r²SCAN+rVV10 predicts that a C atom (in a molecule with no bond to the surface; bonded to 2 H, O and C; one of 2 alike) of intact adsorbed SiHMe(OEt)2 on silanol-terminated SiO₂ (α-cristobalite, (101) face) with 4.9 single ≡Si–OH sites per nm² (0.61 nm⁻² coverage) has a shortest bond length C-H of 1.09 Å, a longest bond length C-H of 1.10 Å, a bond length C-O of 1.45 Å, a bond length C-C of 1.51 Å and a height above the adsorbate-free surface's top heavy atom of 1.9 Å.